{"formula": "vapor-phase ligand metathesis of SiH2Cl2 with SiH3N(CH3)2 giving SiHCl2N(CH3)2 and SiH4", "xc": "ωB97X-D3(BJ)", "d(Si–N) of the new bond in the first product [Å]": 1.69, "MBO(Si–N) for the new bond in the first product": 1.24, "q_Hirshfeld(Si) in product 1 [e]": 0.37, "Si-H distance (new bond, second product) [Å]": 1.48, "MBO(Si–H) for the new bond in the second product": 0.96, "Hirshfeld (stockholder) charge on the second product's Si atom [e]": 0.29}
{"formula": "In-Ga-O in the amorphous phase (In:Ga at. ratio 3:1)", "case": "In atom (bonded to 6 O; 3.98 Å from the defect) at an O vacancy (charge 0; the missing O was bonded to 3 In and 1 Ga; nearest metals Ga at 1.5 Å, In at 1.8 Å, In at 2.4 Å, In at 3.3 Å and Ga at 3.3 Å)", "xc": "DFT (r2SCAN)", "remark": "such values missed their lab check, which had only other elements; a learned potential made the glass", "¹¹⁵In nuclear quadrupole coupling constant (C_Q) [MHz]": -128, "electric field gradient asymmetry parameter": 0.72}
{"formula": "transition state of the gas-phase ligand exchange Pt(CH3)2(cod) + Si2H6 → PtH(CH3)(cod) + CH3SiH2SiH3", "case": "singlet path, step 1 of 2; cod: 1,5-cyclooctadiene", "xc": "ωB97X-D3(BJ)", "r_Si–C (bond formed during the reaction) [Å]": 3.06, "Mayer bond order of the new Si–C bond made by the reaction": 0.04}
{"formula": "gas-phase electron-impact dissociative ionization AlCl2(OH) + e⁻ → Cl⁺ + AlCl(OH) + 2e⁻", "xc": "CCSD(T)//ωB97X-D3(BJ)", "remark": "not checked against measurements", "thermochemical reaction threshold ΔE(0 K) [eV]": 17.94}
{"formula": "substitutional chlorine impurity (Cl_O) in low-density (5.53 g cm⁻³) amorphous InGaZnO4", "case": "charge +1, as a chloride ion, with Cl bonded to Zn at 2.28 Å, In at 2.65 Å, In at 2.73 Å", "xc": "DFT (r2SCAN)", "remark": "a learned potential made the glass; a lower form of another sort isn't counted", "highest defect-mode frequency in the harmonic, fixed-host approximation [cm^-1]": 303, "atoms-in-molecules (AIM) charge on that chlorine atom [e]": -0.66}
{"formula": "gas-phase reaction Co(CO)2(NO)(NMe3) → Co(CO)(NO)(NMe3) + CO", "xc": "PBE0-D3(BJ)", "d_reactant(Co-C), leaving ligand [Å]": 1.794, "total Wiberg-Mayer bond index to the leaving ligand": 0.77, "reciprocal of the compliance constant of the bond that breaks [N/m]": 240, "q_Bader(leaving ligand) in the reactant [e]": -0.22, "vertical bond dissociation energy, electronic energy only [kJ mol⁻¹]": 174}
{"formula": "[Au(C5H7O2)(H2O)3]²⁺(aq)", "case": "square planar, singlet, ligand bound by 1 C; ligand, in any protonation state: acetylacetonate", "xc": "B3LYP-D4/C-PCM with no outer waters", "remark": "a structure keeps a stray imaginary mode", "d(O–H) of the most positively charged hydrogen [Å]": 0.978, "zero-point vibrational energy (ZPVE) [kJ mol⁻¹]": 495.5, "coordination number of Au": 4}
{"formula": "rock-salt AlN doped with 8.33 at.% Gd (cation basis)", "case": "zero pressure, one Al44Gd4N48 SQS", "xc": "DFT-PBEsol", "remark": "not checked against measurements", "cell length a [Å]": 4.154}